First-principles data

Compound & Case & Theory & Remark & Result \\
\hline
low-density amorphous structure of InGaZnO$_4$ at 5.53 grams per cubic centimetre & Zn atom (bonded to 4 O; 3.39 Å from the defect) at interstitial H (charge -1; as H on metal; nearest metals Ga at 1.5 Å, Ga at 2.7 Å, Ga at 2.8 Å, Ga at 3.2 Å and Zn at 3.3 Å) & HSE06 on r2SCAN geometries & such values missed their lab check; a learned potential made the glass; usually not the lowest form at this charge; includes a lasting rearrangement of the glass & ⁶⁷Zn quadrupolar coupling constant C_Q -24.9 MHz \\
amorphous In-Ga-Zn oxide (In:Ga:Zn = 2:1:3) & Zn atom (bonded to 3 O at 1.88 to 1.99 Å), defect-free, quenched sample 3 & HSE06 on r2SCAN geometries & such values missed their lab check; a learned potential made the glass & ⁶⁷Zn quadrupolar coupling constant C_Q 50.1 MHz \\
indium zinc oxide (amorphous, 1 In per 1 Zn) & Zn atom (bonded to 4 O; to 5 O without the defect; 2.55 Å from the defect) at an O vacancy (charge 0; the missing O was bonded to 2 In and 2 Zn; nearest metals In at 1.7 Å, In at 2.0 Å, Zn at 2.1 Å, Zn at 2.5 Å and In at 3.6 Å) & HSE06 on r2SCAN geometries & such values missed their lab check; a learned potential made the glass & ⁶⁷Zn quadrupolar coupling constant C_Q 18.8 MHz \\
indium zinc oxide (amorphous, 2 In per 1 Zn) & Zn atom (neighbours O at 1.89, 2.06 and 2.08 Å; H at 1.74 Å; nearest metal Zn at 2.94 Å; 1.74 Å from the defect) at an O vacancy holding two H (charge +2; as one H on metal and a hydroxyl; the missing O was bonded to 1 In and 2 Zn; nearest metals Zn at 1.7 Å, In at 2.1 Å, Zn at 2.5 Å, In at 3.4 Å and In at 3.5 Å) & LAK on r2SCAN geometries & such values missed their lab check; a learned potential made the glass & ⁶⁷Zn quadrupolar coupling constant C_Q -16.7 MHz; η (EFG) 0.54 \\
amorphous Ga-Zn oxide (Ga:Zn = 2:1) & Zn atom (bonded to 5 O at 1.97 to 2.23 Å), defect-free, quenched sample 3 & r2SCAN meta-GGA & such values missed their lab check; a learned potential made the glass & ⁶⁷Zn quadrupolar coupling constant C_Q -12.7 MHz; η (EFG) 0.23 \\
amorphous 5:1:6 indium-gallium-zinc oxide & Zn atom (bonded to 4 O; to 5 O without the defect; 3.71 Å from the defect) at an O vacancy (charge +2; the missing O was bonded to 4 Zn; nearest metals Zn at 2.0 Å, Zn at 2.1 Å, Zn at 2.1 Å, Zn at 2.3 Å and Ga at 3.3 Å) & r2SCAN meta-GGA & such values missed their lab check; a learned potential made the glass; the sign means little, as η is near 1 & ⁶⁷Zn quadrupolar coupling constant C_Q 15.8 MHz; η (EFG) 0.90 \\
amorphous 5:1:3 indium-gallium-zinc oxide & Zn atom (bonded to 5 O; to 4 O without the defect; 3.18 Å from the defect) at interstitial H (charge -1; as a hydroxyl; nearest metals Zn at 2.5 Å, Zn at 2.8 Å, In at 2.8 Å, In at 2.8 Å and Zn at 2.8 Å) & r2SCAN meta-GGA & such values missed their lab check; a learned potential made the glass; it may ionize in a larger cell; metals trap two of the electrons, and in HSE06 such forms are almost never as stable as charge +1; includes a lasting rearrangement of the glass; the sign means little, as η is near 1 & ⁶⁷Zn quadrupolar coupling constant C_Q -23.3 MHz; η (EFG) 1 \\
amorphous In-Ga-Zn oxide (In:Ga:Zn = 1:2:1) & Zn atom (with a share of the trapped electrons; neighbours O at 2.02, 2.06 and 2.14 Å; nearest metal In at 2.59 Å; 3.03 Å from the defect) at an O vacancy holding one H (charge -1; as H on metal; the missing O was bonded to 1 In, 1 Ga and 1 Zn; nearest metals Ga at 1.8 Å, Zn at 2.1 Å, In at 2.6 Å, Zn at 3.0 Å and Ga at 3.2 Å) & HSE06 on r2SCAN geometries & such values missed their lab check; a learned potential made the glass; it may ionize in a larger cell; metals trap two of the electrons, and in HSE06 such forms are almost never as stable as charge +1 & ⁶⁷Zn quadrupolar coupling constant C_Q -16.9 MHz; η (EFG) 0.79 \\
amorphous Ga-Zn oxide (Ga:Zn = 1:5) & Zn atom (bonded to 4 O at 1.87 to 2.12 Å), defect-free, quenched sample 7 & HSE06 on r2SCAN geometries & such values missed their lab check; a learned potential made the glass & ⁶⁷Zn quadrupolar coupling constant C_Q 25.7 MHz \\
gallium zinc oxide (amorphous, 1 Ga per 1 Zn) & Zn atom (bonded to 4 O at 1.93 to 1.97 Å), pristine structure from quench run 6 & r2SCAN meta-GGA & such values missed their lab check; a learned potential made the glass & ⁶⁷Zn quadrupolar coupling constant C_Q 26.3 MHz; η (EFG) 0.18 \\
amorphous 3:1:2 indium-gallium-zinc oxide & Zn atom (bonded to 4 O; 3.19 Å from the defect) at an O vacancy (charge +2; the missing O was bonded to 2 In, 1 Ga and 1 Zn; nearest metals In at 2.0 Å, Ga at 2.1 Å, In at 2.6 Å, Zn at 2.8 Å and Zn at 3.2 Å) & HSE06 on r2SCAN geometries & such values missed their lab check; a learned potential made the glass; includes a lasting rearrangement of the glass & ⁶⁷Zn quadrupolar coupling constant C_Q -12.0 MHz \\
indium zinc oxide (amorphous, 1 In per 2 Zn) & Zn atom (with a share of the trapped electrons; neighbours O at 1.90, 1.93, 1.96 and 2.20 Å; nearest metal Zn at 2.92 Å; 2.23 Å from the defect) at an O vacancy (charge 0; the missing O was bonded to 2 In and 2 Zn; nearest metals Zn at 2.1 Å, Zn at 2.2 Å, In at 2.3 Å, In at 2.6 Å and Zn at 3.3 Å) & HSE06 on r2SCAN geometries & such values missed their lab check; a learned potential made the glass & ⁶⁷Zn quadrupolar coupling constant C_Q 33.3 MHz; η (EFG) 0.27 \\
indium zinc oxide (amorphous, 1 In per 3 Zn) & Zn atom (bonded to 4 O at 1.85 to 2.21 Å), pristine structure from quench run 6 & HSE06 on r2SCAN geometries & such values missed their lab check; a learned potential made the glass & ⁶⁷Zn quadrupolar coupling constant C_Q -39.9 MHz \\
amorphous 1:4:1 indium-gallium-zinc oxide & Zn atom (bonded to 4 O and 1 H; to 4 O without the defect; 1.86 Å from the defect) at interstitial H (charge -1; as H on metal; nearest metals Ga at 1.7 Å, Zn at 1.9 Å, Zn at 2.6 Å, Ga at 3.1 Å and Ga at 3.3 Å) & HSE06 on r2SCAN geometries & such values missed their lab check; a learned potential made the glass; usually not the lowest form at this charge & ⁶⁷Zn quadrupolar coupling constant C_Q -21.7 MHz \\
amorphous In-Ga-Zn oxide (In:Ga:Zn = 1:3:6) & Zn atom (bonded to 4 O at 1.93 to 2.03 Å), defect-free, quenched sample 6 & HSE06 on r2SCAN geometries & such values missed their lab check; a learned potential made the glass & ⁶⁷Zn quadrupolar coupling constant C_Q 26.8 MHz \\
indium zinc oxide (amorphous, 1 In per 5 Zn) & Zn atom (bonded to 4 O; 3.21 Å from the defect) at an O vacancy (charge 0; the missing O was bonded to 4 Zn; nearest metals Zn at 1.7 Å, Zn at 1.8 Å, Zn at 1.9 Å, Zn at 2.1 Å and Zn at 3.2 Å) & r2SCAN meta-GGA & such values missed their lab check; a learned potential made the glass; it may ionize in a larger cell & ⁶⁷Zn quadrupolar coupling constant C_Q -13.8 MHz; η (EFG) 0.68 \\
indium zinc oxide (amorphous, 5 In per 1 Zn) & Zn atom (bonded to 4 O; 2.03 Å from the defect) at an O vacancy (charge +2; the missing O was bonded to 1 In and 2 Zn; nearest metals Zn at 2.0 Å, Zn at 2.1 Å, In at 2.3 Å, Zn at 3.2 Å and In at 3.6 Å) & r2SCAN meta-GGA & such values missed their lab check; a learned potential made the glass & ⁶⁷Zn quadrupolar coupling constant C_Q -27.6 MHz; η (EFG) 0.53 \\
amorphous In-Ga-Zn oxide (In:Ga:Zn = 2:1:2) & Zn atom (bonded to 4 O; 3.54 Å from the defect) at interstitial H (charge +1; as a hydroxyl; nearest metals Zn at 2.5 Å, Zn at 2.6 Å, In at 2.8 Å, In at 2.8 Å and In at 3.2 Å) & LAK on r2SCAN geometries & such values missed their lab check; a learned potential made the glass; includes a lasting rearrangement of the glass & ⁶⁷Zn quadrupolar coupling constant C_Q 21.9 MHz \\
amorphous 1:1:2 indium-gallium-zinc oxide & Zn atom (neighbours O at 1.95, 2.00 and 2.00 Å; H at 1.68 Å; nearest metal In at 3.03 Å; 1.68 Å from the defect) at an O vacancy holding two H (charge 0; as two H on metals; the missing O was bonded to 2 In and 2 Zn; nearest metals Zn at 1.8 Å, In at 2.2 Å, In at 2.4 Å, Zn at 2.6 Å and Ga at 3.3 Å) & LAK on r2SCAN geometries & such values missed their lab check; a learned potential made the glass & ⁶⁷Zn quadrupolar coupling constant C_Q 20.8 MHz; η (EFG) 0.56 \\
amorphous 1:1:4 indium-gallium-zinc oxide & Zn atom (with a share of the trapped electrons; neighbours O at 1.97, 2.05 and 2.07 Å; nearest metal Zn at 2.50 Å; 1.58 Å from the defect) at an O vacancy with one H 2.9 Å away (charge -1; as H on metal; the missing O was bonded to 4 Zn; the metals nearest to the vacant site are Zn at 1.1 Å, Zn at 1.6 Å, Zn at 2.2 Å, Zn at 3.2 Å and Zn at 3.3 Å) & r2SCAN meta-GGA & such values missed their lab check; a learned potential made the glass; metals trap two of the electrons, and in HSE06 such forms are almost never as stable as charge +1; includes a lasting rearrangement of the glass & ⁶⁷Zn quadrupolar coupling constant C_Q -11.6 MHz; η (EFG) 0.07 \\
amorphous In-Ga-Zn oxide (In:Ga:Zn = 3:1:1) & Zn atom (bonded to 3 O and 1 H; to 4 O without the defect; 1.81 Å from the defect) at an O vacancy holding one H (charge -1; as H on metal; the missing O was bonded to 2 In and 2 Zn; nearest metals Zn at 1.8 Å, Zn at 1.9 Å, In at 2.1 Å, In at 2.6 Å and Zn at 3.7 Å) & LAK on r2SCAN geometries & such values missed their lab check; a learned potential made the glass; it may ionize in a larger cell; metals trap two of the electrons, and in HSE06 such forms are almost never as stable as charge +1 & ⁶⁷Zn quadrupolar coupling constant C_Q 28.6 MHz \\
amorphous 3:2:1 indium-gallium-zinc oxide & Zn atom (bonded to 4 O; 2.64 Å from the defect) at interstitial H (charge -1; as a hydroxyl; nearest metals In at 2.6 Å, Zn at 2.6 Å, In at 2.7 Å, Ga at 2.8 Å and Ga at 3.0 Å) & r2SCAN meta-GGA & such values missed their lab check; a learned potential made the glass; it may ionize in a larger cell; metals trap two of the electrons, and in HSE06 such forms are almost never as stable as charge +1 & ⁶⁷Zn quadrupolar coupling constant C_Q 28.1 MHz; η (EFG) 0.58 \\
gallium zinc oxide (amorphous, 1 Ga per 2 Zn) & Zn atom (bonded to 4 O at 1.92 to 2.03 Å), pristine structure from quench run 6 & r2SCAN meta-GGA & such values missed their lab check; a learned potential made the glass & ⁶⁷Zn quadrupolar coupling constant C_Q 17.2 MHz; η (EFG) 0.64 \\
amorphous 2:3:1 indium-gallium-zinc oxide & Zn atom (bonded to 4 O; 2.84 Å from the defect) at interstitial H (charge +1; as a hydroxyl; nearest metals Ga at 2.5 Å, Ga at 2.6 Å, Ga at 2.6 Å, Zn at 2.7 Å and In at 2.8 Å) & r2SCAN meta-GGA & such values missed their lab check; a learned potential made the glass & ⁶⁷Zn quadrupolar coupling constant C_Q 17.8 MHz; η (EFG) 0.69 \\
amorphous 1:3:2 indium-gallium-zinc oxide & Zn atom (neighbours O at 1.93, 1.97, 2.04 and 2.16 Å; nearest metal Zn at 2.68 Å; 3.68 Å from the defect) at interstitial H (charge +1; as a hydroxyl; nearest metals Ga at 2.4 Å, In at 2.6 Å, Ga at 2.7 Å, Zn at 2.9 Å and Ga at 3.2 Å) & r2SCAN meta-GGA & such values missed their lab check; a learned potential made the glass; the sign means little, as η is near 1 & ⁶⁷Zn quadrupolar coupling constant C_Q 21.8 MHz; η (EFG) 0.95 \\